Simulation summary

formula; symmetry; theory; result
VRh3In2; P4/mmm; r2SCAN; "states at the Fermi level per eV per atom of its element (V 3d) 1.14; states at the Fermi level per eV per atom of its element (Rh 4d) 0.43; states at the Fermi level per eV per atom of its element (In 5s) 0.024; states at the Fermi level per eV per atom of its element (In 5p) 0.16"
VNiRhPt; I-4m2; r2SCAN; "states at the Fermi level per eV per atom of its element (V 3d) 0.64; states at the Fermi level per eV per atom of its element (Ni 3d) 1.30; states at the Fermi level per eV per atom of its element (Rh 4d) 0.61; states at the Fermi level per eV per atom of its element (Pt 5d) 0.40"
Sr3SbSe4; I4/mmm; r²SCAN+rVV10; "states at the Fermi level per eV per atom of its element (Sr 4d) 0.006; states at the Fermi level per eV per atom of its element (Sb 5s) 0.017; states at the Fermi level per eV per atom of its element (Sb 5p) 0.58; states at the Fermi level per eV per atom of its element (Se 4p) 0.048"
hexagonal Ag₆AuSn; P6̄m2, no. 187; r2SCAN; "states at the Fermi level per eV per atom of its element (Ag 4d) 0.045; states at the Fermi level per eV per atom of its element (Au 5d) 0.057; states at the Fermi level per eV per atom of its element (Sn 5s) 0.083; states at the Fermi level per eV per atom of its element (Sn 5p) 0.56"
tetragonal Zr₂ZnAl; P4/mmm, no. 123; r2SCAN; "states at the Fermi level per eV per atom of its element (Zr 4d) 1.25; states at the Fermi level per eV per atom of its element (Zn 3d) 0.014; states at the Fermi level per eV per atom of its element (Al 3p) 0.33"
rhombohedral La₃Zn₂Al₇; R3̄m, no. 166; r2SCAN; "states at the Fermi level per eV per atom of its element (La 5d) 0.47; states at the Fermi level per eV per atom of its element (La 4f) 0.072; states at the Fermi level per eV per atom of its element (Zn 3d) 0.007; states at the Fermi level per eV per atom of its element (Al 3p) 0.13"
orthorhombic Sc₇C₂Bi₃; Cmmm, no. 65; r2SCAN; "states at the Fermi level per eV per atom of its element (Sc 3d) 0.66; states at the Fermi level per eV per atom of its element (C 2p) 0.065; states at the Fermi level per eV per atom of its element (Bi 6s) 0.022; states at the Fermi level per eV per atom of its element (Bi 6p) 0.084"
orthorhombic Ba₂Pd₃Sn₅; Ibam, no. 72; r2SCAN; "states at the Fermi level per eV per atom of its element (Ba 5d) 0.40; states at the Fermi level per eV per atom of its element (Pd 4d) 0.20; states at the Fermi level per eV per atom of its element (Sn 5s) 0.051; states at the Fermi level per eV per atom of its element (Sn 5p) 0.37"
rhombohedral Zr₃Al₄C₆; R3̄m, no. 166; r2SCAN; "states at the Fermi level per eV per atom of its element (Zr 4d) 0.12; states at the Fermi level per eV per atom of its element (Al 3p) 0.017; states at the Fermi level per eV per atom of its element (C 2p) 0.23"
orthorhombic ScMg₃Pd₂; Pmc2₁, no. 26; r2SCAN; "states at the Fermi level per eV per atom of its element (Sc 3d) 1.17; states at the Fermi level per eV per atom of its element (Pd 4d) 0.12"
ScMgZrZn; F-43m; r2SCAN; "states at the Fermi level per eV per atom of its element (Sc 3d) 0.94; states at the Fermi level per eV per atom of its element (Zr 4d) 0.87; states at the Fermi level per eV per atom of its element (Zn 3d) 0.014"
La6In2O; Fm-3m; r2SCAN; "states at the Fermi level per eV per atom of its element (La 5d) 0.88; states at the Fermi level per eV per atom of its element (La 4f) 0.11; states at the Fermi level per eV per atom of its element (In 5s) 0.010; states at the Fermi level per eV per atom of its element (In 5p) 0.21; states at the Fermi level per eV per atom of its element (O 2p) 0.099"
NbRhAuZn; P4mm; r2SCAN; "states at the Fermi level per eV per atom of its element (Nb 4d) 0.93; states at the Fermi level per eV per atom of its element (Rh 4d) 0.25; states at the Fermi level per eV per atom of its element (Au 5d) 0.094; states at the Fermi level per eV per atom of its element (Zn 3d) 0.008"
orthorhombic Sc₃RuIr₂Ge₃; Amm2, no. 38; r2SCAN; "states at the Fermi level per eV per atom of its element (Sc 3d) 0.33; states at the Fermi level per eV per atom of its element (Ru 4d) 0.56; states at the Fermi level per eV per atom of its element (Ir 5d) 0.30; states at the Fermi level per eV per atom of its element (Ge 4s) 0.013; states at the Fermi level per eV per atom of its element (Ge 4p) 0.23"
tetragonal UFe₂Ni; P4/mmm, no. 123; r2SCAN; "states at the Fermi level per eV per atom of its element (U 6d) 0.22; states at the Fermi level per eV per atom of its element (U 5f) 1.12; states at the Fermi level per eV per atom of its element (Fe 3d) 0.67; states at the Fermi level per eV per atom of its element (Ni 3d) 0.38"
Co2Rh4Ir3; C2/m; r2SCAN; "states at the Fermi level per eV per atom of its element (Co 3d) 1.01; states at the Fermi level per eV per atom of its element (Rh 4d) 0.94; states at the Fermi level per eV per atom of its element (Ir 5d) 0.82"
hexagonal Ca₅(AsO₄)₃(O₂); P6₃/m, no. 176; r2SCAN; "states at the Fermi level per eV per atom of its element (Ca 3d) 0.010; states at the Fermi level per eV per atom of its element (As 4s) 0.00; states at the Fermi level per eV per atom of its element (As 4p) 0.00; states at the Fermi level per eV per atom of its element (O 2p) 0.073"
tetragonal CaLa₂YRu; P4/mmm, no. 123; r2SCAN; "states at the Fermi level per eV per atom of its element (Ca 3d) 0.52; states at the Fermi level per eV per atom of its element (La 5d) 1.11; states at the Fermi level per eV per atom of its element (La 4f) 0.10; states at the Fermi level per eV per atom of its element (Y 4d) 0.89; states at the Fermi level per eV per atom of its element (Ru 4d) 0.19"
orthorhombic TaNb₂MoCo₂; Fmm2, no. 42; r2SCAN; "states at the Fermi level per eV per atom of its element (Ta 5d) 0.67; states at the Fermi level per eV per atom of its element (Nb 4d) 0.81; states at the Fermi level per eV per atom of its element (Mo 4d) 0.90; states at the Fermi level per eV per atom of its element (Co 3d) 0.53"
hexagonal La₂Pt₃Sn; P6₃/mmc, no. 194; r2SCAN; "states at the Fermi level per eV per atom of its element (La 5d) 0.44; states at the Fermi level per eV per atom of its element (La 4f) 0.084; states at the Fermi level per eV per atom of its element (Pt 5d) 0.83; states at the Fermi level per eV per atom of its element (Sn 5s) 0.019; states at the Fermi level per eV per atom of its element (Sn 5p) 0.76"
tetragonal GdFeCoSi₂; I4̄m2, no. 119; r2SCAN; "states at the Fermi level per eV per atom of its element (Gd 5d) 0.48; states at the Fermi level per eV per atom of its element (Gd 4f) 0.031; states at the Fermi level per eV per atom of its element (Fe 3d) 0.74; states at the Fermi level per eV per atom of its element (Co 3d) 0.43; states at the Fermi level per eV per atom of its element (Si 3p) 0.15"
Ti2Mn2C3; C2/m; r2SCAN; "states at the Fermi level per eV per atom of its element (Ti 3d) 0.11; states at the Fermi level per eV per atom of its element (Mn 3d) 0.11; states at the Fermi level per eV per atom of its element (C 2p) 0.019"
orthorhombic Y₃Ir₂Cu; Pnma, no. 62; r2SCAN; "states at the Fermi level per eV per atom of its element (Y 4d) 0.48; states at the Fermi level per eV per atom of its element (Ir 5d) 0.25; states at the Fermi level per eV per atom of its element (Cu 3d) 0.063"
hexagonal plutonium (Pu); P6₃/mmc, no. 194; r2SCAN; "states at the Fermi level per eV per atom of its element (Pu 6d) 0.56; states at the Fermi level per eV per atom of its element (Pu 5f) 1.46"
rhombohedral Y₂CTe; R3̄m, no. 166; r2SCAN; "states at the Fermi level per eV per atom of its element (Y 4d) 0.093; states at the Fermi level per eV per atom of its element (C 2p) 0.037; states at the Fermi level per eV per atom of its element (Te 5s) 0.00; states at the Fermi level per eV per atom of its element (Te 5p) 0.087"
tetragonal Ru₂ZrAl; P4/mmm, no. 123; r2SCAN; "states at the Fermi level per eV per atom of its element (Ru 4d) 0.46; states at the Fermi level per eV per atom of its element (Zr 4d) 0.34; states at the Fermi level per eV per atom of its element (Al 3p) 0.29"
tetragonal NbPd₄Al₅; P4/mmm, no. 123; r2SCAN; "states at the Fermi level per eV per atom of its element (Nb 4d) 0.79; states at the Fermi level per eV per atom of its element (Pd 4d) 0.19; states at the Fermi level per eV per atom of its element (Al 3p) 0.25"
YAu2Zn3; C2/m; r2SCAN; "states at the Fermi level per eV per atom of its element (Y 4d) 0.76; states at the Fermi level per eV per atom of its element (Au 5d) 0.060; states at the Fermi level per eV per atom of its element (Zn 3d) 0.006"
L21 HoCu₂In; -; r2SCAN; "states at the Fermi level per eV per atom of its element (Ho 5d) 0.65; states at the Fermi level per eV per atom of its element (Cu 3d) 0.085; states at the Fermi level per eV per atom of its element (In 5s) 0.016; states at the Fermi level per eV per atom of its element (In 5p) 0.31"
monoclinic Co₄AmO₈; C2/m, no. 12; r²SCAN+U; "states at the Fermi level per eV per atom of its element (Co 3d) 0.35; states at the Fermi level per eV per atom of its element (Am 6d) 0.016; states at the Fermi level per eV per atom of its element (Am 5f) 1.27; states at the Fermi level per eV per atom of its element (O 2p) 0.19"
orthorhombic La₂Pd₃Sn₅; Ibam, no. 72; r2SCAN; "states at the Fermi level per eV per atom of its element (La 5d) 0.40; states at the Fermi level per eV per atom of its element (La 4f) 0.12; states at the Fermi level per eV per atom of its element (Pd 4d) 0.19; states at the Fermi level per eV per atom of its element (Sn 5s) 0.058; states at the Fermi level per eV per atom of its element (Sn 5p) 0.25"
YZrTi; Pmmn; r2SCAN; "states at the Fermi level per eV per atom of its element (Y 4d) 0.23; states at the Fermi level per eV per atom of its element (Zr 4d) 0.35; states at the Fermi level per eV per atom of its element (Ti 3d) 0.31"